DFT results

When the reaction HF(g) → F(surface) + 1/2 H2(g) on initially bare Al(111), after adsorbing 7.3 F per nm² (0.83 nm² cell) is calculated with rev-vdW-DF2//r2SCAN+rVV10 (remark: r2SCAN+rVV10 missed its lab check; a rebuilt layer, which a real surface needn't reach), the avg. reaction energy, zero to current coverage is -1.69 eV. We ran RPBE//r2SCAN+rVV10 on the reaction H(surface) + HF(g) → F(surface) + H2(g) on (100)-(2×1) Si0.5Ge0.5 with a single H on each dimer atom, after trading 6.5 H per nm² for F (1.23 nm² cell) (remark: r2SCAN+rVV10 missed its lab check on metals; a rebuilt layer, which a real surface needn't reach; one random arrangement of the alloy) and found that its avg. reaction energy, zero to current coverage is -0.68 eV and its mean energy change of the reaction on going from 4.9 nm⁻² to this coverage is -0.39 eV. We ran r2SCAN+rVV10 on the reaction HCl(g) → HCl(surface, split or whole) on OH-covered amorphous HfO2 (6.7 nm⁻²) at a HCl coverage of 6.7 nm⁻² (1.20 nm² cell) (remark: not checked against measurements; a rebuilt layer, which a real surface needn't reach; one patch of a glass that a learned potential made) and found that its avg. reaction energy, zero to current coverage is -1.12 eV and its mean energy change of the reaction on going from 5.0 nm⁻² to this coverage is -0.58 eV. We ran HSE06//r2SCAN+rVV10 on the reaction 1/2 F2(g) → F(surface) on initially unpassivated, dimerized germanium (100) in the buckled p(2×2) structure, after adsorbing 3.1 fluorine atoms per nm² (1.28 nm² cell) (remark: r2SCAN+rVV10 missed its lab check on metals) and found that its avg. reaction energy, zero to current coverage is -3.68 eV and its mean energy change of the reaction on going from 1.6 nm⁻² to this coverage is -3.64 eV.